First-principles data

Calculations on a complex of a La dopant on a Zr site and a Ta dopant on a Zr site (LaZr–TaZr) in m-ZrO2 (charge +1, spin 1/2, about C1 symmetry, nucleus: Zr with 7 O at 2.03 to 2.27 Å, 2.27 Å from the atom with the most spin) with r2SCAN on HSE06 geometries (remark: hardly checked against measurements for such a metal; a lower, rearranged state exists; the isotropic part lacks core polarization; in a test radical the isotropic part was over 25% off the all-electron value) yield an anisotropic component (A∥ − A_iso)/2 of the ⁹¹Zr hyperfine tensor of 0.34 MHz.